KCuGaF6 (space group P-421m) by HSE06+D3 → net spin moment 0.0 Bohr magnetons per atom
CuScO3 (space group R-3, #148) by r2SCAN → volume 11 Å^3/atom
LaFe2Rh2 (space group I4/mmm) by PBE → crystallographic density D_x 8.26 g/cm^3, energy relative to competing phases 228 meV per atom, cohesive energy (E_coh) 5.28 eV per atom, total density of states (TDOS) at E_F 0.83 per eV per atom
W2Co21B6 (space group Fm-3m, #225) by r2SCAN → E_form -0.1 eV per atom
Cs2AuIn (space group Cmcm, #63) by r2SCAN (remark: the magnetic order is undecided) → maximum on-site magnetic moment 0.05 μ_B, J_s 0.03 T, spin polarization ratio at the Fermi energy (absolute value) 5 %, energy by which FM order is favored over the best competing order 2.5 meV per magnetic atom
LiCrVF6 (space group R3) by r2SCAN → net spin moment 0.7 Bohr magnetons per atom
Eu2Be2AsP (space group P-6m2, #187) by r2SCAN → crystallographic density D_x 6.36 g/cm^3, energy relative to competing phases 52 meV per atom, cohesive energy (E_coh) 3.96 eV per atom, total density of states (TDOS) at E_F 0.54 per eV per atom
RbTaO3 (space group R3m, #160) by r²SCAN+rVV10 → crystallographic density D_x 7.97 g/cm^3, cohesive energy (E_coh) 6.44 eV per atom